DFT results

zinc-blende AlAs (F-43m), interstitial N | r²SCAN | nearest-neighbor N-As distance (charge state +1): 1.78 Å | nearest-neighbor N-Al distance (charge state 0): 1.82 Å | nearest-neighbor N-Al distance (charge state -1): 1.78 Å | nearest-neighbor N-Al distance (charge state -3): 1.90 Å
monoclinic diarsenic tritelluride, N at the Te position, 4i lattice site, nearest-neighbour shell of 3 As atoms, mean separation 2.80 Å | HSE06 (remark: this charge state isn't settled) | nearest-neighbor N-As distance (charge state -1): 1.90 Å | N displacement from the ideal lattice site, charge state -1: 1.06 Å
monoclinic diarsenic triselenide (C2/m), N at the Se position, 4i lattice site, nearest-neighbour shell of 3 As atoms, mean separation 2.59 Å | r2SCAN+rVV10 | nearest-neighbor N-As distance (charge state -1): 1.89 Å | N displacement from the ideal lattice site, charge state -1: 0.83 Å